{"compound": "Sn5MgO6", "space_group": "P3m1, No. 156", "method": "DFT (PBE)", "ΔH_f [eV atom⁻¹]": -1.19}
{"compound": "Cu2InAlO4", "space_group": "P2/m", "system": "+0.75% uniaxial strain along [010]", "method": "DFT (PBEsol)", "a-axis length [angstrom]": 5.398, "unit-cell parameter b [angstrom]": 3.083, "lattice constant c [angstrom]": 5.964, "crystal density [g cm⁻³]": 5.856, "avg. NN distance r_NN [angstrom]": 1.883, "shortest Al–neighbor distance in the first coordination shell [angstrom]": 1.897}